{"formula": "antifluorite dimagnesium silicide", "case": "Pb_Mg, on 1 of 16 sublattice sites", "xc": "HSE06", "calculated energy separation between the highest filled and lowest empty states [eV]": 0.000}
{"formula": "ordered In0.5Al0.5N", "sg": "Pm, monoclinic", "case": "Si_N (site 3 of 8), on 1 of 16 sublattice sites", "xc": "PBEsol", "calculated energy separation between the highest filled and lowest empty states [eV]": 0.000}
{"formula": "2H-YCuO2", "sg": "P63/mmc, hexagonal", "case": "Re_Y, on 1 of 8 sublattice sites", "xc": "HSE12", "calculated energy separation between the highest filled and lowest empty states [eV]": 1.692, "total spin magnetic moment of the cell [Bohr magnetons]": 2, "largest on-site spin moment [Bohr magnetons]": 1.904}
{"formula": "BaB6", "sg": "Pm-3m", "case": "La substituting for Ba, 1 in 8", "xc": "MS0", "calculated energy separation between the highest filled and lowest empty states [eV]": 0.000}
{"formula": "Mg2CuTeO6", "sg": "P1, triclinic", "case": "neutral V_Mg (5-fold site), simulation box of 30 atoms", "xc": "HSE06", "calculated energy separation between the highest filled and lowest empty states [eV]": 0.942, "total spin magnetic moment of the cell [Bohr magnetons]": 3, "largest on-site spin moment [Bohr magnetons]": 1.045}
{"formula": "magnesium boronitride", "sg": "P4/mmm, tetragonal", "xc": "PBEsol", "calculated energy separation between the highest filled and lowest empty states [eV]": 0.148, "calculated largest eigenvalue gap in the neighborhood of the Fermi level [eV]": 0.249}
{"formula": "Cr9Li2Si16", "sg": "P1, triclinic", "case": "distant pair", "xc": "LDA", "remark": "doubtful: the moment doesn't fit the electron count, so bands are partly filled on this k-mesh", "calculated energy separation between the highest filled and lowest empty states [eV]": 0.000}
{"formula": "GaBAs2", "sg": "P3m1", "case": "Se substituting for As (site 3 of 6), 1 in 24", "xc": "HSE06", "calculated energy separation between the highest filled and lowest empty states [eV]": 0.000}
{"formula": "Cd12Zn4S4AsSe11", "sg": "P3m1, trigonal", "xc": "HSE06", "calculated energy separation between the highest filled and lowest empty states [eV]": 0.000}
{"formula": "CaMgSc4O8", "sg": "R3m, rhombohedral", "case": "Ag_Ca, on 1 of 4 sublattice sites", "xc": "r²SCAN0", "calculated energy separation between the highest filled and lowest empty states [eV]": 2.925, "total spin magnetic moment of the cell [Bohr magnetons]": 1, "largest on-site spin moment [Bohr magnetons]": 0.477}
{"formula": "InGaAlN3", "sg": "Cc, monoclinic", "case": "Hg_In, on 1 of 6 sublattice sites", "xc": "HSE06", "remark": "doubtful", "calculated energy separation between the highest filled and lowest empty states [eV]": 0.802}
{"formula": "In3Ga3AlP7", "sg": "R3m, rhombohedral", "case": "Cd_In (site 3 of 3), on 1 of 9 sublattice sites", "xc": "HSE06", "calculated energy separation between the highest filled and lowest empty states [eV]": 0.000}
{"formula": "Ga4B2As5Sb", "sg": "P3m1, trigonal", "case": "Sn_As (site 4 of 5), 20% Sn-doped", "xc": "r²SCAN", "calculated energy separation between the highest filled and lowest empty states [eV]": 0.000}
{"formula": "scheelite-type yttrium vanadate", "case": "neutral Y_V, simulation box of 24 atoms", "xc": "HSE06", "calculated energy separation between the highest filled and lowest empty states [eV]": 1.718, "total spin magnetic moment of the cell [Bohr magnetons]": 2, "largest on-site spin moment [Bohr magnetons]": 0.510}
{"formula": "RbAu3Si", "sg": "R3, rhombohedral", "case": "neutral Kr_i, simulation box of 35 atoms", "xc": "mBEEF", "calculated energy separation between the highest filled and lowest empty states [eV]": 0.000}
{"formula": "ordered Hg0.5Zn0.5Se0.75Te0.25", "sg": "P-4m2, tetragonal", "xc": "r²SCAN+D4", "calculated energy separation between the highest filled and lowest empty states [eV]": 0.142}
{"formula": "MoCoGa", "sg": "F-43m, cubic", "case": "W_Mo, on 1 of 8 sublattice sites", "xc": "BLYP", "calculated energy separation between the highest filled and lowest empty states [eV]": 0.000}
{"formula": "MoPO4", "sg": "Cmcm, orthorhombic", "xc": "N12", "remark": "not the ground state; doubtful: the moment doesn't fit the electron count, so bands are partly filled on this k-mesh", "calculated energy separation between the highest filled and lowest empty states [eV]": 0.000}
{"formula": "ordered Mg0.5Cd0.25Zn0.25O", "sg": "Pm, monoclinic", "case": "Ag_Cd (site 1 of 2), on 1 of 4 sublattice sites", "xc": "HSE06", "calculated energy separation between the highest filled and lowest empty states [eV]": 1.106, "total spin magnetic moment of the cell [Bohr magnetons]": 1, "largest on-site spin moment [Bohr magnetons]": 0.403}
{"formula": "copper indium disulfide", "sg": "R3m, rhombohedral", "xc": "N12", "calculated energy separation between the highest filled and lowest empty states [eV]": 0.000}
{"formula": "monoclinic aluminium niobate", "case": "Cd_Nb, 25% Cd-doped", "xc": "HSE06", "calculated energy separation between the highest filled and lowest empty states [eV]": 2.391, "total spin magnetic moment of the cell [Bohr magnetons]": 3, "largest on-site spin moment [Bohr magnetons]": 1.034}
{"formula": "ordered PbS0.125Se0.75Te0.125", "sg": "Cmmm, orthorhombic", "case": "neutral V_Se (site 2 of 2), simulation box of 32 atoms", "xc": "r²SCAN0", "calculated energy separation between the highest filled and lowest empty states [eV]": 0.000}
{"formula": "strontium tin oxide", "sg": "Imma, orthorhombic", "case": "vanadium-on-tin substitution, on 1 of 6 sublattice sites", "xc": "DD-RSH-CAM", "calculated energy separation between the highest filled and lowest empty states [eV]": 5.511, "total spin magnetic moment of the cell [Bohr magnetons]": 1, "largest on-site spin moment [Bohr magnetons]": 0.893}
{"formula": "Rb2ScAgF6", "sg": "R-3, rhombohedral", "case": "Mn_Sc, on 1 of 4 sublattice sites", "xc": "HSE06", "calculated energy separation between the highest filled and lowest empty states [eV]": 2.914, "total spin magnetic moment of the cell [Bohr magnetons]": 4, "largest on-site spin moment [Bohr magnetons]": 3.481}
{"formula": "dicalcium stannate", "sg": "Imma, orthorhombic", "case": "Ga_Sn, on 1 of 4 sublattice sites", "xc": "DD-PBE0", "calculated energy separation between the highest filled and lowest empty states [eV]": 0.000, "total spin magnetic moment of the cell [Bohr magnetons]": 1, "largest on-site spin moment [Bohr magnetons]": 0.183}
{"formula": "AlPS3Se", "sg": "P1, triclinic", "case": "Co_Al, on 1 of 6 sublattice sites", "xc": "PBE0", "calculated energy separation between the highest filled and lowest empty states [eV]": 1.769, "total spin magnetic moment of the cell [Bohr magnetons]": 4, "largest on-site spin moment [Bohr magnetons]": 2.675}
{"formula": "pyrite-type palladium dinitride", "case": "As_Pd, 12.5% As-doped", "xc": "HSE06", "remark": "doubtful: a missing or small moment may come from starting with too little spin, or none", "calculated energy separation between the highest filled and lowest empty states [eV]": 0.000}
{"formula": "haydeeite (MgH6Cu3O6Cl2)", "xc": "HISS", "calculated energy separation between the highest filled and lowest empty states [eV]": 4.909, "largest on-site spin moment [Bohr magnetons]": 0.794}
{"formula": "magnesium carbodiimide", "sg": "R-3m, rhombohedral", "case": "Cr_Mg, on 1 of 16 sublattice sites", "xc": "SCAN0", "calculated energy separation between the highest filled and lowest empty states [eV]": 3.649, "total spin magnetic moment of the cell [Bohr magnetons]": 4, "largest on-site spin moment [Bohr magnetons]": 3.700}
{"formula": "Ga5AlP2Sb4", "sg": "P3m1", "case": "In substituting for Al, 1 in 4", "xc": "SCAN+rVV10", "calculated energy separation between the highest filled and lowest empty states [eV]": 0.000}
{"formula": "Sr2CuZn2Sb3", "sg": "P63/mmc, hexagonal", "xc": "r²SCAN+rVV10", "calculated energy separation between the highest filled and lowest empty states [eV]": 0.000}
{"formula": "ordered InP0.125As0.375Sb0.5", "sg": "Pm, monoclinic", "xc": "B1WC", "calculated energy separation between the highest filled and lowest empty states [eV]": 0.000}